Simulation summary

1. ordered Ga0.75Al0.25P (P-43m, #215), tantalum at the aluminum position, chemically ordered alloy: DFT (r2SCAN) net atomic charge of Ta from Bader analysis, defect charge state +2 1.75 e, net atomic charge of Ta from Bader analysis, defect charge state +1 1.61 e, net atomic charge of Ta from Bader analysis, defect charge state 0 1.43 e